* gaseous Ir(hfac)(cod)⁺, cation of: (1,5-cyclooctadiene)(hexafluoroacetylacetonato)iridium: ωB97M-V//ωB97X-D3(BJ) ground-state spin multiplicity 2
* gas-phase reaction SiCl3(CH2CH2CH3) + Si(OCH3)(OSiH3)3 → SiCl2(OCH3)(CH2CH2CH3) + SiCl(OSiH3)3, second reactant: a molecular model of a methoxy group; surface modeled: silica: transition-state theory with Eckart tunneling on ωB97M-V//ωB97X-D3(BJ) (remark: not checked against measurements; part of the path wasn't followed, so the barrier may be higher) log10 of the rate constant in cm³ molecule⁻¹ s⁻¹ (100 °C, high-pressure limit) -31.8, log10 of the rate constant in cm³ molecule⁻¹ s⁻¹ (200 °C, high-pressure limit) -28.9, log10 of the rate constant in cm³ molecule⁻¹ s⁻¹ (300 °C, high-pressure limit) -27.0, log10 of the rate constant in cm³ molecule⁻¹ s⁻¹ (400 °C, high-pressure limit) -25.6
* the aqueous oxidation of the Si-Si bond of Si(OSiH3)(SiH3)2-SiH3 (a cluster model of silicon under its native oxide) by peracetic acid, 3 further explicit waters, etchant at 1 mol/L, multistep oxidation: ωB97M-V/C-PCM//B3LYP-D4 (remark: this method missed its lab check) Gibbs energy barrier at 25 °C (largest rise from the reactants or any minimum reached first) 115.3 kJ/mol, log10 of the Eyring rate per bond in s⁻¹ (25 °C, 1 mol/L of etchant) -7.4
* gas-phase ion-pair formation e⁻ + Ge(OMe)3 → Ge(OMe)2⁻ + OCH3⁺ (rearranged) + e⁻: r2SCAN-D4//ωB97X-D3(BJ) (remark: not checked against measurements) thermochemical threshold energy at 0 K 8.60 eV
* CHFCl₂ → CHFCl + Cl (gas phase): B2GP-PLYP-D3(BJ)//ωB97X-D3(BJ) (remark: not checked against measurements) bond dissociation energy at 0 K 3.31 eV
* amorphous InGaZnO4 (cooled at 270 K/ps), Ga atom (bonded to 4 O; 3.79 Å from the defect) at interstitial H (charge -1; as H on metal; nearest metals In at 1.9 Å, In at 1.9 Å, Zn at 2.9 Å, Ga at 3.1 Å and Zn at 3.7 Å): LAK on r2SCAN geometries (remark: such values missed their lab check; a learned potential made the glass; usually not the lowest form at this charge) quadrupole coupling C_Q of ⁷¹Ga 35.9 MHz
* the reaction Zr(N(CH3)2)4* → Zr(N(CH3)2)3* + N(CH3)2* on Si-terminated ZrSi2(021) (axes c < a < b): RPBE//rev-vdW-DF2 (remark: the reactant is unbound in this method, so this means little) activation barrier from the adsorbed reactant 0.17 eV
* amorphous ternary oxide containing indium and gallium in a mole ratio of 3 to 1, O atom (bonded to 2 In and 1 Ga; 3.66 Å from the defect) at an O vacancy (charge 0; the missing O was bonded to 3 In; nearest metals In at 1.8 Å, In at 2.2 Å, In at 2.3 Å, In at 2.8 Å and Ga at 3.8 Å): r2SCAN (remark: not checked against measurements; a learned potential made the glass; with the core hole its sign may differ) initial-state O 1s binding-energy shift (relative to its element's mean in the defect-free film) 0.48 eV, initial-state O 1s binding-energy shift (relative to the same atom without the defect) 0.00 eV
* added Ru atom in a-AlN, q = -1 e, Fermi level in mid-gap, arithmetic mean over the global-minimum sites of the cells: r2SCAN+rVV10 on r2SCAN geometries (remark: not checked against measurements; a learned potential made the glass) solution energy (against bulk Ru) 3.20 eV, solution energy (against a free Ru atom) -3.47 eV
* free-standing Hf₀.₅Zr₀.₅O₂ slab (parent phase: monoclinic P21/c, orientation: (-101), cation layers: 8), 35 Å² in-plane cell with alternate Hf and Zr layers, 3 O replaced by 3 × 2 F at each of the two surfaces: r2SCAN+rVV10 (remark: not checked against measurements) surface energy (mean of both faces, relative to the crystal and free HF and H2O at 0 K) -0.9 J/m², energy relative to the bulk monoclinic (P21/c) phase and free HF and H2O at 0 K -245.6 meV per cation, energy change from the bare film (per O replaced by 2 F, taking up HF and giving off H2O, negative if favorable) -1.913 eV, magnitude of the difference between its faces' vacuum levels 0.00 eV, change in ionisation energy from the bare film (from the bulk band edge, mean of both faces) 1.72 eV
* one Ni atom on free-standing pristine monolayer 1H-MoS2, at 2% biaxial tension: rev-vdW-DF2 on r2SCAN+rVV10 geometries (remark: the same calculation in r2SCAN+rVV10 missed its lab check) binding energy (at its deepest site, against the free atom, positive if bound) 3.50 eV, energy relative to the free atom (at the transition state for passing through) -0.75 eV
* cubic iridium in Fm-3m, Sc solute substituting for Ir at the edge dislocation with Burgers vector 1/2⟨110⟩, Burgers vector b = 1/2⟨110⟩, ξ = ⟨112⟩, glide on (111), linear defect density of 1 per 9.4 Å: PBEsol distance from Sc to its nearest atom (in the bulk) 2.72 Å, Löwdin charge of Sc (in the bulk) 0.12 e